First-principles data

[TASK] V_N–O pair near the Si3N4/Al0.25Ga0.75N heterointerface on the polar faces, in the Al0.25Ga0.75N layer, 3.9 Å from its metal-polar (0001) boundary with Si3N4 (interface 1) (remark: one site in one model; shallow levels aren't counted): equilibrium trap charge state with the Fermi level at E_v of Al0.25Ga0.75N = 1 e, stable charge state at the CBM of Al0.25Ga0.75N = -1 e